RPBE ΔSCF on r²SCAN+rVV10 geometries predicts that a C atom (in C2H5Zn; bonded to 2 H, C and Zn) of the adsorbed product of the step ZnEt2 → ZnEt* + Et* on adsorbate-free Ru (0001) facet (coverage 0.99 per nm²) (remark: its lab check passed, but had no case like this; the product may have lower forms; a charge-transfer final state, so the main line may lie higher) has a core-level C 1s binding energy (from the Fermi level, calibrated to one measured line) of 283.06 eV.
r2SCAN predicts that an O atom (bonded to 2 In and 2 Zn; 2.91 Å from the defect) at an O vacancy holding one H (charge +1; as H on metal; the missing O was bonded to 3 In and 1 Zn; nearest metals In at 2.0 Å, In at 2.4 Å, In at 2.5 Å, Zn at 2.9 Å and In at 3.4 Å) in In-Ga-Zn oxide (amorphous, 5:1:3 metal atomic ratio) (remark: not checked against measurements; a learned potential made the glass; the structure isn't a minimum in HSE06; without the cell's charged background, about 0.2 eV higher per unit of positive charge; with the core hole its sign may differ) has an initial-state O 1s binding-energy shift (relative to its element's mean in the defect-free film) of 0.00 eV and an initial-state O 1s binding-energy shift (relative to the same atom without the defect) of -0.07 eV.
ωB97M-V//PBE0-D3(BJ) predicts that the gas-phase reaction Ta(OEt)5 + HF → TaF(OEt)4 + EtOH (remark: not checked against measurements) has a reaction enthalpy at 298 K of -43.6 kJ/mol, a Gibbs energy of reaction at 298 K and 1 bar of -59 kJ/mol, a Gibbs energy of reaction at 500 K and 1 bar of -70 kJ/mol and a Gibbs energy of reaction at 700 K and 1 bar of -81 kJ/mol.
r²SCAN with HSE06 band edges predicts that a phosphorus interstitial defect (P$_{i}$) in bixbyite In$_2$O$_3$ (remark: a lower state may be missing; an unsure finite-size correction; the host's gap may be too narrow) has a transition level above valence band (+5/+3) of 2.01 eV and a transition level below conduction band (+5/+3) of 0.59 eV.
r²SCAN+rVV10 predicts that one Kr atom in amorphous HfSiO4 (at one cell's bottleneck, in a ring of 4 Hf, 2 Si and 6 O atoms, centred 2.04 Å from the nearest atom of the undisturbed glass, closest contact Kr to O 2.67 Å) (remark: a learned potential made the glass; the top is approximate, as no saddle converged) has a length of the hop over the barrier of 5.3 Å, a largest net move of an atom of the glass in the hop over the barrier of 0.8 Å, a barrier of that single hop from its shallower side (at coarser settings) of 0.99 eV and a barrier of that single hop from its deeper side (at coarser settings) of 1.63 eV.
PBE0-D3(BJ)//ωB97X-D3(BJ) gives gaseous InHMeCl (name: chlorohydrido(methyl)indium) (remark: not checked against measurements) a vertical ionization energy of 9.91 eV, an adiabatic ionization energy of 9.19 eV, a vertical electron affinity of 0.21 eV, an adiabatic electron affinity of 0.94 eV and an anion vertical detachment energy of 1.82 eV.
HSE06-D3(BJ) on r²SCAN+rVV10 geometries gives an α-In$_2$Se$_3$ homobilayer (both tetrahedrally coordinated sides at the interface) switching from AcBbA BcCaB to AcBbA CaAbC by interlayer sliding (under a vertical pressure of 0.5 GPa, sites lettered from the bottom, anions in capitals) (remark: not checked against measurements; a layer's own planes slip at some shifts, so it may keep its form only by symmetry) a change in the electrostatic potential step (vacuum above minus below) of -1.2 mV and a switchable 2D polarization (half the magnitude of the change in the vertical dipole per area) of 0.005 pC/m.
scalar-relativistic LDA gives a free pair of neutral nitrogen and phosphorus atoms (lowest electronic state found, spin-unrestricted) (remark: unlike r2SCAN's) a net number of unpaired spins (0.1 Å apart) of 2.
transition-state theory on r²SCAN+rVV10 gives the reaction Si-O + H2O → Si-OH + H-O of one molecule with one Si-O bond in organosilicate glass (SiCOH) with CH3/Si = 1 (Si$_{22}$C$_{22}$O$_{33}$H$_{66}$ model) (at one 1.63 Å bond picked as typical, with the attacked Si bonded to 3 O and 1 C, and the leaving O to 2 Si at an angle of 148° to the bond) (remark: not checked against measurements; the glass is a bond-switching model; rough, as the saddle's unstable mode wasn't resolved; no tunnelling or back reaction) a log10 of the prefactor in s⁻¹ (including the zero-point term, 900 °C) of 12.2.
r²SCAN+rVV10 gives the band of the symmetric Si-H stretch of SiH3 bonded to Si (one mode per cell) at the reacting site after the step SiH4(g) → SiH3* + H* (at the two atoms of one dimer (bare Si and bare Si)) on clean Si(001)-(2×1) surface (2.4 nm² cell) (remark: the product may have lower forms) a harmonic wavenumber of 2194 cm-1, an anharmonic wavenumber (Morse estimate) of 2117 cm-1 and a harmonic wavenumber with D in place of H of 1562 cm-1.
r2SCAN predicts that oxygen vacancy near the interface of silicon (001) with Al$_2$O$_3$ (2.8 Å into the amorphous Al2O3 from interface 1, the upper (001) face of Si against Al2O3, at a site bonded to 3 Al) (remark: one site in one model; a nearby site is lower; a lower state of another sort isn't counted; a lower structure may be missing; the same calculation in HSE06 missed its lab check) has a transition level above valence band of Si (+2/0) of 0.57 eV.
r²SCAN+rVV10 gives the reaction [C4H10O3P]* + Ru(tmm)(CO)3 → [C4H10O3P]Ru(tmm)(CO)2* + CO (Ru(tmm)(CO)3 = tricarbonyl(trimethylenemethane)ruthenium) at a full inhibitor layer of butylphosphonic acid (bound by BuPO3H2 → PC4H10O3* + H*; 3.8 per nm²), less one molecule per cell, on clean C54-TiSi$_2$(001) (1.57 nm² cell) (remark: not checked against measurements; an unconfirmed saddle; the slab has a lower form) a transition-state energy (relative to the separated reactants) of 1.05 eV and an activation barrier (from the adsorbed state) of 1.85 eV.
r²SCAN+rVV10 predicts that a-Si$_3$N$_4$ (over 5 cells of 112 atoms) (remark: a learned potential made the glass) has a density of 3.08 g/cm³.
PBEsol gives Y,Sc-codoped polar orthorhombic (Pca2_1) ZrO$_2$ with Y on 6.25% and Sc on 6.25% of the cation sites and compensating vacancies on 3.12% of the O sites (stress-free, one quasi-random Zr28Y2Sc2O62 cell, single domain, axis 1 the long one and 3 along the polarization as counted from fluorite) (remark: not checked against measurements; a more distorted form of the stress-free polar phase is lower) an elastic constant C11 of 331 GPa, an elastic constant C22 of 358 GPa, an elastic constant C33 of 367 GPa, an elastic constant C23 of 127 GPa, an elastic constant C13 of 114 GPa and an elastic constant C12 of 140 GPa.
B2GP-PLYP-D3(BJ)//ωB97X-D3(BJ) predicts that the gas-phase electron-impact dissociative ionization e + PFBr$_2$ → PFBr⁺ + Br + 2e (remark: not checked against measurements) has a thermochemical threshold energy at 0 K of 11.30 eV.
rev-vdW-DF2 gives the reaction Hf(N(CH3)2)2N* → Hf(N(CH3)2)N* + N(CH3)2* on Hf/N-terminated HfN(100) (remark: this method missed its lab check; the saddle has no imaginary mode on a rigid slab; the program warned about an electronic state) an activation barrier from the adsorbed reactant of 1.40 eV.
PBE0-D3(BJ)/SMD//B3LYP-D4 predicts that the SiH(GeH$_3$)(SiH$_3$)-GeH$_3$ + CH3C(O)OOH reaction in water (Si-Ge bond oxidation, cluster model of SiGe) (3 further explicit waters, etchant at 1 mol/L, one-step oxidation) (remark: this method missed its lab check; ωB97M-V's barriers for Ge and SiGe are far above those from measured etch rates) has a Gibbs energy barrier at 25 °C (largest rise from the reactants or any minimum reached first) of 108.4 kJ/mol and a log10 of the Eyring rate per bond in s⁻¹ (25 °C, 1 mol/L of etchant) of -6.2.
r²SCAN+rVV10 predicts that an isolated slab with 6 metal-atom layers built from bulk P21/c HfO$_2$ in the ($\bar{1}$11) orientation (2×1 cell, bare) (remark: not checked against measurements) has a surface stress along the cell's 13.39 Å edge (positive if tensile) of 3.92 N/m, a surface stress perpendicular to the cell's 13.39 Å edge (positive if tensile) of 2.43 N/m and a magnitude of the shear surface stress along the cell's 13.39 Å edge of 0.11 N/m.
harmonic transition-state theory on optB88-vdW//rev-vdW-DF2 predicts that the reaction Ni(tmeda)* → Ni(CH3N(CH2)CH2CH2N(CH3)CH3)* + H* on Ni/Si-terminated NiSi(111) (tmeda: tetramethylethylenediamine) (remark: the same calculation in rev-vdW-DF2 missed its lab check on barriers) has a log10 of the forward rate constant in s⁻¹ (200 °C) of 0.7, a log10 of the forward rate constant in s⁻¹ (300 °C) of 3.2, a log10 of the forward rate constant in s⁻¹ (400 °C) of 4.9 and a log10 of the backward rate constant in s⁻¹ (300 °C, per site at unit coverages) of -1.4.
PBE0-D3(BJ)/SMD//B3LYP-D4 predicts that Si-F bond cleavage in Si(SiH$_3$)$_3$-F (cluster model of halogen-etched Si) by aqueous OH⁻ (6 further explicit waters, etchant at 1 mol/L, associative path) (remark: this method missed its lab check; the change with temperature is unreliable; rough, as its top isn't a saddle) has a log10 of the Eyring rate per bond in s⁻¹ (80 °C, 1 mol/L of etchant) of 7.5.
HSE06 + Boltzmann transport with a constant relaxation time gives orthorhombic Pd1 Si1 Zr1 (Pnma, #62) (r2SCAN structure, axes b < a < c) (remark: the same calculation in r2SCAN missed its lab check on Hall coefficients for a constant mean free path; its Fermi surface is small, so slight doping could change this greatly) an ordinary weak-field Hall coefficient at 295 K (negative if electron-like) (field along a) of -160 ×10⁻¹⁰ m³/C, an ordinary weak-field Hall coefficient at 295 K (negative if electron-like) (field along b) of 74.7 ×10⁻¹⁰ m³/C, an ordinary weak-field Hall coefficient at 295 K (negative if electron-like) (field along c) of 17.9 ×10⁻¹⁰ m³/C and an ordinary weak-field Hall coefficient at 295 K (negative if electron-like) (averaged over directions) of -22.6 ×10⁻¹⁰ m³/C.
HSE06-D3(BJ)//r²SCAN+rVV10 gives the reaction O-H* + MoCl5 → O-MoCl4* + HCl at a full inhibitor layer of butanethiol (bound by BuSH + OH* → C4H9S* + H2O; 4.1 per nm²), less one molecule per cell, on amorphous WO3 with 4.1 OH per nm² (a model of tungsten's native oxide) (1.46 nm² cell) (remark: not checked against measurements; from a constrained structure, not a true saddle; one patch of a glass that a learned potential made; the constraint may raise the top; the true top may be higher) a transition-state energy (relative to the separated reactants) of -0.31 eV, an activation barrier (from the adsorbed state) of 1.22 eV and a shift of the transition-state energy by the inhibitor (inhibited less uninhibited surface, each at its best site) of -0.06 eV.
harmonic transition-state theory on RPBE//rev-vdW-DF2 predicts that the reaction Rh(C2H5)Cl2* + H* → RhCl2* + C2H6* on Rh(111) has a log10 of the forward rate constant in s⁻¹ (200 °C, per site at unit coverages) of 6.1, a log10 of the forward rate constant in s⁻¹ (300 °C, per site at unit coverages) of 7.4, a log10 of the forward rate constant in s⁻¹ (400 °C, per site at unit coverages) of 8.3 and a log10 of the backward rate constant in s⁻¹ (300 °C, per site at unit coverages) of 3.7.
ωB97M-V//r²SCAN+rVV10 predicts that the reaction O-H* + SiH(NMe2)3 → O-Si(NMe2)3* + H2 (SiH(NMe2)3 = tris(dimethylamino)silane) on amorphous SiO$_2$ with 4.1 OH/nm² (1.45 nm² cell) (remark: not checked against measurements; one patch of a glass that a learned potential made; the slab has a lower form) has a reaction energy (from the separated reactants to the adsorbed products) of -1.96 eV, a reaction energy (from the separated reactants to the separated products) of -1.87 eV, a reaction energy (from the separated reactants to the separated products, with the surface annealed) of -1.96 eV and a desorption energy of the gaseous product of 0.08 eV.
PBEsol on HSE06 geometries predicts that carbon at the nitrogen position next to a vacancy on the oxygen sublattice (CN–VO) in orthorhombic N2 O1 Si2 (Cmc2$_1$, #36) (charge 0, spin 1/2, about C1 symmetry, nucleus: Si with 3 N at 1.74 to 1.76 Å, 3.9 Å from the atom with the most spin) has a net spin on the atom (in its Voronoi cell) of 0.025 electrons.
rev-vdW-DF2 predicts that a 5-layer stack of WS2 in AbA BcB CaC BcB CbC stacking (sites lettered from the bottom, anions in capitals) (remark: not checked against measurements) has a lattice constant (fixed at the lone layer's) of 3.170 Å, an interlayer binding energy (per interface) of 22.63 meV/Å², an electrostatic potential step (vacuum above minus below) of -61.1 mV and an out-of-plane 2D polarization (positive upward) of -0.541 pC/m.
PBEsol + Boltzmann transport with a constant mean free path predicts that orthorhombic Pd2 Zn1 (Pnma, #62) (r2SCAN structure, axes b < a < c) (remark: the same calculation in r2SCAN missed its lab check) has an apparent carrier density from the size of the mean Hall coefficient at 295 K of 3.98 ×10²² cm⁻³ and a Hall mobility at 295 K per nm of mean free path of 0.921 cm²/(V s).
r²SCAN+rVV10//rev-vdW-DF2 predicts that gaseous Ga2(C8H15N2)2(Et)4 in the saturated vapor over solid Ga2(C8H15N2)2(Et)4 (C8H15N2 has SMILES CCC(C)N=C1CCC[N-]1) (molecular crystal, space group P21/c, 2 formula units per primitive cell, hypothetical packing copied from the Al analogue) (remark: the same calculation in rev-vdW-DF2 missed its lab check on differences between like compounds; melting and decomposition are ignored) has a mole fraction (at the temperature where the vapor pressure is 1 Torr) of 1.7e-05.
r²SCAN on HSE06 geometries gives a hydrogen interstitial defect (H$_{i}$) in 3C-GaP (charge 0, spin 1/2, about C3v symmetry, nucleus: P with 4 Ga at 2.36 Å, 5.96 Å from the atom with the most spin, mean of 3 alike) (remark: this charge is never the stable one; the isotropic part lacks core polarization) an isotropic ³¹P hyperfine coupling a of 31.3 MHz and an axial ³¹P hyperfine coupling b (A∥ = a + 2b) of 3.91 MHz.
r2SCAN predicts that a Zn atom (neighbours O at 1.89, 1.91 and 2.20 Å; H at 1.65 Å; nearest metal Ga at 2.96 Å; 1.65 Å from the defect) at an O vacancy holding one H (charge +1; as H on metal; the missing O was bonded to 1 In, 1 Ga and 2 Zn; nearest metals Zn at 1.7 Å, Zn at 1.9 Å, Ga at 2.2 Å, In at 2.5 Å and Zn at 3.1 Å) in underdense amorphous InGaZnO$_4$ of density 4.75 g/cm³ (remark: such values missed their lab check; a learned potential made the glass) has a quadrupole coupling C_Q of ⁶⁷Zn of 30.8 MHz and a field-gradient asymmetry η of 0.70.
transition-state theory on HSE06-D3(BJ)//r²SCAN+rVV10 predicts that the reaction C6H6N* + H* → aniline at a full inhibitor layer of aniline (bound by aniline + OH* → C6H6N* + H2O; 2.7 per nm²) on native oxide of molybdenum, modeled as amorphous MoO$_3$ with 4.1 OH per nm² (1.46 nm² cell) (remark: r2SCAN+rVV10 missed its lab check on layers' densities and losses; a structure isn't fully relaxed; from a constrained structure, not a true saddle; one patch of a glass that a learned potential made; the loss may only thin the layer; with estimated vibrations) has a log10 of the net rate per site in s⁻¹, ignoring competing reactions (150 °C) of 2.5, a log10 of the net rate per site in s⁻¹, ignoring competing reactions (250 °C) of 4.6, a log10 of the net rate per site in s⁻¹, ignoring competing reactions (350 °C) of 6.0 and a log10 of the net rate per site in s⁻¹, ignoring competing reactions (450 °C) of 7.1.
HISS predicts that near-interface Mg_In after H addition in a stack of amorphous Al$_2$O$_3$ on (001)-oriented bixbyite In$_2$O$_3$ (3.8 Å into the bixbyite In2O3 from interface 1) (remark: one site in one model; not checked against measurements) has a passivation reaction energy (negative if exothermic) exchanging atoms with H2 molecules (Fermi level at mid-gap of bixbyite In2O3) of -2.26 eV.